Relaxed structures from a DFT study of C on O's site next to Ti on Hf's site in HfZrO4 (Pc); polar orthorhombic phase, Hf and Zr in alternate (001) planes, at a 4-fold site of O

They can include metastable forms, forms that only their symmetry keeps from distorting, and reference structures, such as a clean host or a free molecule. Many lattices were held, and may come from another functional. Learned potentials proposed many of the starting structures, and made any amorphous part.

A supercell with the defect (1 C, 15 Hf, 63 O, 1 Ti and 16 Zr atoms, charge -2), relaxed in r2SCAN:
96
Lattice="10.5309 0 -0.0159 -0.0154 5.0511 10.1562 5.2654 -10.1022 -0.008" pbc="T T T"
Hf 8.08 -6.231 0.006
Hf 13.349 -6.219 -0.021
Hf 5.461 -3.888 0.002
Hf 10.706 -3.88 -0.003
Hf 2.812 -1.167 0.004
O 6.688 -0.203 1.238
O 9.322 0.19 1.204
O 6.701 -5.234 1.273
O 11.962 -5.249 1.25
O 4.069 -4.88 1.273
O 9.337 -4.873 1.276
O 1.415 -0.194 1.273
O 4.058 0.18 1.255
O 5.935 -7.934 1.772
O 11.198 -7.945 1.791
O 8.578 -7.227 1.812
O 13.841 -7.218 1.804
O 5.933 -2.892 1.829
O 11.219 -2.898 1.807
O 3.31 -2.172 1.816
O 8.582 -2.175 1.767
Zr 10.367 -6.246 2.54
Zr 13.002 -3.881 2.53
Zr 5.097 -1.181 2.533
Zr 10.365 -1.163 2.526
Zr 7.736 1.168 2.511
Zr 5.108 -6.278 2.586
Zr 7.74 -3.845 2.557
Zr 2.423 1.202 2.585
O 9.073 0.128 3.69
O 6.463 -5.234 3.823
O 11.741 -5.237 3.803
O 3.84 -4.901 3.826
O 9.094 -4.892 3.815
O 6.459 -0.172 3.795
O 3.832 0.181 3.813
O 1.172 -0.185 3.862
O 7.198 -7.876 4.305
O 12.423 -7.913 4.332
O 12.439 -2.862 4.344
O 9.774 -2.246 4.289
O 15.078 -7.317 4.397
O 9.814 -7.244 4.362
O 7.156 -2.863 4.363
O 4.518 -2.188 4.363
Hf 13.352 -6.268 5.08
Hf 8.045 -6.244 5.068
Hf 5.438 -3.858 5.072
Hf 10.692 -3.876 5.063
Hf 2.762 -1.15 5.071
Hf 8.109 -1.111 5.07
Hf 5.425 1.162 5.065
Ti 10.626 1.104 5.195
O 6.69 -5.222 6.33
O 11.947 -5.243 6.314
O 9.332 -4.87 6.335
O 14.58 -4.843 6.309
O 6.611 -0.239 6.322
O 11.971 -0.153 6.334
O 4.028 0.207 6.333
C 9.33 0.287 6.277
O 11.225 -2.871 6.841
O 5.924 -2.902 6.912
O 8.585 -2.206 6.862
O 3.304 -2.148 6.89
O 0.72 2.215 6.868
O 5.95 2.161 6.861
O 3.325 2.895 6.898
O 8.539 2.968 6.964
Zr 10.379 -6.245 7.597
Zr 15.629 -6.232 7.577
Zr 7.743 -3.864 7.603
Zr 12.984 -3.86 7.579
Zr 5.09 -1.173 7.601
Zr 10.343 -1.119 7.567
Zr 7.755 1.145 7.571
Zr 2.454 1.198 7.612
O 6.487 -5.254 8.892
O 11.745 -5.229 8.867
O 9.114 -4.869 8.884
O 14.384 -4.844 8.855
O 6.488 -0.202 8.892
O 11.754 -0.171 8.888
O 3.856 0.196 8.896
O 9.108 0.191 8.939
O 7.165 -2.866 9.434
O 12.431 -2.858 9.432
O 4.528 -2.188 9.44
O 9.779 -2.201 9.448
O 4.534 2.857 9.447
O 9.813 2.866 9.431
O 1.903 2.194 9.459
O 7.155 2.192 9.474
Hf 5.426 -3.885 10.122
Hf 10.681 -3.871 10.133
Hf 8.068 3.875 10.117

A supercell with the defect (1 C, 15 Hf, 63 O, 1 Ti and 16 Zr atoms, charge -2), relaxed in HSE06:
96
Lattice="10.5309 0 -0.0159 -0.0154 5.0511 10.1562 5.2654 -10.1022 -0.008" pbc="T T T"
Hf 10.696 -8.917 -0.015
Hf 8.082 -6.237 0.013
Hf 13.352 -6.227 -0.007
Hf 5.462 -3.885 0.013
Hf 10.706 -3.874 0.007
Hf 2.812 -1.172 0.016
O 6.701 -0.193 1.245
O 9.338 0.175 1.206
O 6.722 -5.218 1.277
O 11.978 -5.237 1.256
O 4.087 -4.898 1.283
O 9.355 -4.888 1.279
O 1.427 -0.184 1.283
O 4.073 0.164 1.26
O 8.598 -2.198 1.748
O 5.948 -7.917 1.757
O 11.209 -7.928 1.777
O 8.594 -7.245 1.794
O 13.854 -7.239 1.794
O 5.947 -2.874 1.815
O 11.231 -2.882 1.794
O 3.324 -2.192 1.802
Zr 10.364 -6.249 2.548
Zr 12.999 -3.881 2.539
Zr 5.092 -1.185 2.543
Zr 10.361 -1.163 2.542
Zr 7.726 1.165 2.52
Zr 5.105 -6.291 2.608
Zr 7.737 -3.842 2.563
Zr 2.419 1.207 2.592
O 9.022 0.08 3.67
O 6.445 -5.216 3.824
O 11.723 -5.222 3.802
O 3.822 -4.916 3.83
O 9.078 -4.901 3.814
O 6.425 -0.154 3.799
O 3.807 0.17 3.816
O 1.149 -0.16 3.873
O 12.416 -7.905 4.32
O 7.201 -7.841 4.27
O 9.811 -7.25 4.349
O 7.143 -2.851 4.343
O 12.429 -2.847 4.326
O 9.768 -2.259 4.282
O 4.506 -2.199 4.349
O 15.071 -7.331 4.387
Hf 13.354 -6.278 5.091
Hf 8.047 -6.24 5.076
Hf 5.437 -3.85 5.081
Hf 10.694 -3.871 5.072
Hf 2.757 -1.153 5.079
Hf 8.104 -1.118 5.083
Hf 5.42 1.171 5.077
Ti 10.641 1.114 5.25
O 6.703 -5.209 6.339
O 11.963 -5.23 6.321
O 9.347 -4.878 6.343
O 14.595 -4.853 6.317
O 6.621 -0.224 6.331
O 11.982 -0.136 6.345
O 4.038 0.198 6.342
C 9.339 0.281 6.275
O 11.241 -2.853 6.829
O 5.939 -2.882 6.898
O 3.316 -2.162 6.877
O 8.597 -2.218 6.856
O 0.733 2.229 6.858
O 5.965 2.178 6.853
O 3.338 2.879 6.884
O 8.555 2.954 6.953
Zr 10.377 -6.247 7.607
Zr 15.624 -6.228 7.589
Zr 7.741 -3.859 7.615
Zr 12.983 -3.856 7.588
Zr 5.088 -1.173 7.608
Zr 10.344 -1.122 7.573
Zr 7.754 1.145 7.579
Zr 2.457 1.205 7.63
O 6.471 -5.24 8.896
O 11.729 -5.216 8.868
O 9.098 -4.882 8.887
O 14.368 -4.859 8.856
O 6.473 -0.189 8.893
O 11.74 -0.158 8.892
O 3.843 0.182 8.901
O 9.094 0.178 8.937
O 7.158 -2.856 9.419
O 12.425 -2.849 9.418
O 4.52 -2.201 9.421
O 9.773 -2.213 9.428
O 1.897 2.206 9.444
O 4.527 2.844 9.43
O 9.808 2.855 9.414
O 7.148 2.202 9.455
Hf 5.424 -3.88 10.133
Hf 8.069 3.867 10.128

A supercell with the defect (1 C, 15 Hf, 63 O, 1 Ti and 16 Zr atoms, charge -2), relaxed in PBEsol:
96
Lattice="10.5309 0 -0.0159 -0.0154 5.0511 10.1562 5.2654 -10.1022 -0.008" pbc="T T T"
Hf 8.081 -6.231 0.004
Hf 5.461 -3.887 0.001
Hf 10.707 -3.879 -0.006
Hf 2.814 -1.167 0.003
O 6.688 -0.201 1.247
O 9.322 0.188 1.212
O 6.7 -5.234 1.281
O 11.961 -5.248 1.257
O 4.069 -4.881 1.281
O 9.336 -4.873 1.281
O 1.415 -0.193 1.282
O 4.057 0.18 1.263
O 5.938 -7.93 1.77
O 11.202 -7.939 1.788
O 8.581 -7.23 1.81
O 13.845 -7.222 1.801
O 5.938 -2.888 1.825
O 11.224 -2.895 1.803
O 3.316 -2.177 1.812
O 8.586 -2.177 1.766
Zr 10.366 -6.243 2.538
Zr 13 -3.883 2.529
Zr 5.096 -1.18 2.532
Zr 10.363 -1.163 2.524
Zr 7.734 1.167 2.511
Zr 5.104 -6.276 2.586
Zr 7.737 -3.846 2.555
Zr 2.42 1.204 2.585
O 9.078 0.135 3.696
O 6.462 -5.236 3.826
O 11.74 -5.237 3.807
O 3.838 -4.902 3.831
O 9.093 -4.891 3.817
O 6.46 -0.173 3.799
O 3.83 0.18 3.815
O 1.167 -0.183 3.868
O 7.195 -7.883 4.305
O 12.423 -7.916 4.325
O 12.439 -2.863 4.337
O 9.775 -2.241 4.284
O 15.079 -7.318 4.393
O 9.812 -7.243 4.354
O 7.157 -2.865 4.359
O 4.518 -2.186 4.357
Hf 13.354 -6.271 5.082
Hf 8.046 -6.244 5.067
Hf 5.439 -3.858 5.072
Hf 10.692 -3.874 5.063
Hf 2.762 -1.151 5.07
Hf 8.113 -1.107 5.071
Hf 5.425 1.162 5.063
Ti 10.629 1.1 5.184
O 6.69 -5.223 6.338
O 11.947 -5.243 6.322
O 9.331 -4.872 6.341
O 14.58 -4.845 6.318
O 6.609 -0.238 6.329
O 11.965 -0.155 6.339
O 4.026 0.207 6.34
C 9.327 0.29 6.282
O 11.23 -2.867 6.839
O 5.929 -2.898 6.909
O 3.308 -2.152 6.887
O 8.592 -2.212 6.856
O 0.718 2.213 6.865
O 5.954 2.166 6.856
O 3.328 2.89 6.894
O 8.545 2.962 6.963
Zr 10.375 -6.243 7.596
Zr 15.627 -6.234 7.577
Zr 7.739 -3.865 7.602
Zr 12.982 -3.862 7.579
Zr 5.086 -1.172 7.6
Zr 10.338 -1.115 7.566
Zr 7.748 1.141 7.569
Zr 2.448 1.197 7.609
O 6.485 -5.255 8.897
O 11.742 -5.23 8.871
O 9.112 -4.868 8.887
O 14.381 -4.844 8.861
O 6.486 -0.203 8.895
O 11.753 -0.173 8.891
O 3.854 0.197 8.898
O 9.106 0.192 8.938
O 7.165 -2.869 9.428
O 12.432 -2.861 9.427
O 4.528 -2.186 9.434
O 9.779 -2.198 9.441
O 4.534 2.859 9.441
O 9.814 2.869 9.429
O 1.903 2.192 9.452
O 7.156 2.189 9.468
Hf 5.427 -3.885 10.122
Hf 10.682 -3.87 10.133
Hf 13.334 -1.168 10.134
Hf 8.068 3.875 10.117

A supercell with the defect (1 C, 15 Hf, 63 O, 1 Ti and 16 Zr atoms, charge -2), relaxed in RPBE:
96
Lattice="10.5309 0 -0.0159 -0.0154 5.0511 10.1562 5.2654 -10.1022 -0.008" pbc="T T T"
Hf 8.079 -6.229 -0.004
Hf 10.709 -3.882 -0.015
O 11.943 -5.264 1.245
O 6.67 -0.214 1.235
O 9.303 0.204 1.204
O 6.68 -5.249 1.272
O 4.05 -4.865 1.268
O 9.317 -4.855 1.272
O 1.4 -0.204 1.265
O 4.038 0.198 1.255
O 11.189 -7.957 1.813
O 5.925 -7.946 1.792
O 8.564 -7.213 1.836
O 13.829 -7.205 1.823
O 11.209 -2.911 1.826
O 3.3 -2.159 1.837
O 8.566 -2.155 1.795
O 5.921 -2.906 1.851
Zr 10.363 -6.241 2.528
Zr 12.999 -3.887 2.518
Zr 7.735 -3.848 2.549
Zr 5.095 -1.176 2.521
Zr 10.365 -1.162 2.508
Zr 7.736 1.165 2.499
Zr 5.105 -6.269 2.567
Zr 2.422 1.195 2.577
O 9.121 0.178 3.701
O 6.477 -5.256 3.813
O 11.756 -5.258 3.794
O 3.856 -4.886 3.816
O 9.107 -4.878 3.806
O 1.192 -0.213 3.841
O 6.487 -0.193 3.784
O 3.853 0.195 3.802
O 7.206 -7.923 4.34
O 9.795 -2.22 4.3
O 15.097 -7.298 4.409
O 9.829 -7.227 4.375
O 7.181 -2.886 4.384
O 12.462 -2.89 4.362
O 4.541 -2.165 4.378
O 7.176 2.166 4.353
Hf 8.042 -6.252 5.057
Hf 13.355 -6.268 5.07
Hf 5.44 -3.861 5.062
Hf 10.692 -3.879 5.052
Hf 2.765 -1.151 5.059
Hf 8.12 -1.1 5.061
Hf 5.43 1.157 5.054
Ti 10.605 1.087 5.151
O 11.928 -5.259 6.31
O 6.672 -5.239 6.325
O 9.313 -4.86 6.329
O 14.561 -4.832 6.305
O 6.599 -0.253 6.316
O 11.947 -0.169 6.319
O 4.011 0.219 6.327
C 9.316 0.299 6.277
O 5.911 -2.915 6.934
O 11.211 -2.884 6.86
O 8.574 -2.192 6.88
O 3.291 -2.137 6.912
O 5.936 2.148 6.879
O 0.7 2.197 6.897
O 3.311 2.906 6.919
O 8.526 2.975 6.984
Zr 10.373 -6.242 7.583
Zr 15.625 -6.234 7.566
Zr 7.737 -3.869 7.587
Zr 12.978 -3.866 7.566
Zr 5.085 -1.169 7.591
Zr 10.336 -1.111 7.553
Zr 7.751 1.139 7.561
Zr 2.44 1.193 7.591
O 14.393 -4.826 8.848
O 6.498 -5.271 8.88
O 11.755 -5.245 8.857
O 9.125 -4.851 8.873
O 6.499 -0.218 8.881
O 11.765 -0.189 8.874
O 3.867 0.215 8.882
O 9.119 0.207 8.925
O 7.185 -2.888 9.446
O 12.448 -2.88 9.445
O 4.547 -2.164 9.457
O 9.799 -2.175 9.466
O 1.923 2.169 9.475
O 7.175 2.168 9.492
O 4.555 2.881 9.464
O 9.832 2.89 9.454
Hf 5.429 -3.887 10.111
Hf 10.681 -3.872 10.124
Hf 13.332 -1.165 10.121
Hf 5.444 1.162 10.146
Hf 2.798 3.885 10.148
Hf 8.066 3.878 10.106
